DFT results

Formula, Symmetry, Theory, Remark, Magnetic moment [μB/atom]
LaSmO2I2, "P4mm, no. 99", r2SCANh, 4f moments left out, 0.0